Calculated properties

As2 Sc1 Te2 V1 (Imm2, no. 44) by r2SCAN => net magnetic moment μ 0.00 μ_B/atom
CrTa2O6 (P21/c) by a study of an altermagnet's splitting in HSE06 (with r2SCAN+U's k-mesh correction) (remark: from a coarse k-mesh) => average altermagnetic spin splitting (HSE06) 0.019 eV
Ba2 O6 Sn1 Zr1 (Fm-3m, no. 225), without spin polarization by r2SCAN => calculated density 6.67 g/cm³, atomisation energy per atom 6.06 eV atom⁻¹
Co1 Nb1 P1 (Pnma, no. 62) by r2SCAN => net magnetic moment μ 0.25 μ_B/atom
I2 K4 P2 Pd1 (Cmcm, no. 63) by r2SCAN+rVV10 => net magnetic moment μ 0.00 μ_B/atom
Cr3 Lu2 O12 (I-4, no. 82), without spin polarization by r2SCAN+U => heat of formation -2.30 eV atom⁻¹
Cr1 F1 O4 Rb3 (I4/mcm, no. 140) by r2SCAN => heat of formation -2.31 eV atom⁻¹
Br1 C2 Th2 (C2/m, no. 12) by PBE => volume per atom 21.1 Å³ per atom
Ti2PBr2 (R-3m) by r2SCAN+D3 => net magnetic moment μ 0.00 μ_B/atom
NaCaAs (P-62m) by r2SCAN+rVV10 => heat of formation -1.03 eV atom⁻¹
Ba1 Bi1 Br1 O2 (P4/mmm, no. 123) by HSE06 => theoretical band gap E_g 2.02 eV
La2MnP2F2 (P-4m2) by r2SCAN => calculated density 5.29 g/cm³, energy above the lowest-energy combination of other phases 73 meV atom⁻¹, atomisation energy per atom 5.27 eV atom⁻¹